{"compound": "ZrTiInN (zirconium titanium indium nitride)", "space_group": "P-3m1, no. 164", "method": "r2SCAN", "unscreened plasma energy of the conduction electrons [eV]": 2.95, "lowest unscreened intraband plasma energy over electric-field directions [eV]": 2.17, "ħω of the lowest plasmon [eV]": 14.25, "solar absorptance at zero transmittance [%]": 44, "VLT (10 nm film) [%]": 21, "hyperbolic window width [eV]": 0.00}
{"compound": "LaAcTh2Sb4 (lanthanum actinium thorium antimonide)", "space_group": "P2/m, no. 10", "method": "r²SCAN+rVV10", "Th 6d electron count per atom (filled states)": 2.7, "Th 5f electron count per atom (filled states)": 0.5, "Th 5f-band center vs. E_F (occupied states) [eV]": -1.80, "Sb 5s electron count per atom (filled states)": 1.5, "Sb 5s-band center vs. E_F (occupied states) [eV]": -9.41, "Sb 5p electron count per atom (filled states)": 3.7}